Within PBE0, NiO8ICl (R3) is found to have a magnetic moment of 0.2 μB per atom.
gadolinium vanadate (I4_1/amd) was studied in PBE, where its magnetic moment equals 1.2 μB per atom.
As measured, Ni (Fm-3m) has a saturation moment per atom of 0.6 μB (bulk value). Within PBEsol, hexagonal close-packed nickel is found to have a magnetic moment of 0.7 μB per atom.
a Fe3NiB2(1 1 0) slab (Fmm2) (5.4 Å film) was studied in LDA, where its magnetic moment equals 1.1 μB per atom.
A 2D slab of tolbachite (copper(II) chloride) (1 layer) was studied in LDA, where its magnetic moment equals 0.2 μB per atom.
Within LDA, a copper chromium disulfide(11-20) slab (R3m) (6.9 Å film) is found to have a magnetic moment of 0.8 μB per atom.
Within PBEsol, Fe2CoNiB2 (Fmm2) is found to have a magnetic moment of 0.8 μB per atom.
Experimentally, Ni3Fe (Pm-3m) has a saturation moment per atom of 1.2 μB (Cu3Au type, ordered, approximate). Within vdW-DF-C09, L12 Ni3Fe (Pm-3m) is found to have a magnetic moment of 1.2 μB per atom.
Within LDA, the (1 1 0) surface plane of ferrite (iron) (22.0 Å film) is found to have a magnetic moment of 2.2 μB per atom.
Experiment gives Co (Fm-3m) a saturation moment per atom of 1.7 μB (fcc, bulk phase value). Within PBEsol, fcc cobalt is found to have a magnetic moment of 1.7 μB per atom.
Within LDA, La4Mn3Co5Ge4 (R3m) is found to have a magnetic moment of 0.4 μB per atom.
Within PBEsol, an iron monoaluminide(1 1 0) slab (Pm-3m) (4.0 Å film) (remark: doubtful) is found to have a magnetic moment of 1.0 μB per atom.
In experiments on Ni2MnGa (L21, Fm-3m), the saturation moment per atom is 1.04 μB (spontaneous magnetisation at 4.2 or 5 K). Within PBE, Ni2MnGa (I4/mmm) is found to have a magnetic moment of 1.0 μB per atom.
A 2D slab of alpha-molybdenum trichloride (2 layers) was studied in LDA, where its magnetic moment equals 0.1 μB per atom.
As measured, Ni2MnSn (Fm-3m) has a saturation moment per atom of 1.05 μB (L2_1 Heusler). Heusler Ni2MnSn was studied in r2SCAN, where its magnetic moment equals 1.1 μB per atom.
Within PBEsol, SrEuTi2O6 (Fm-3m) is found to have a magnetic moment of 0.7 μB per atom.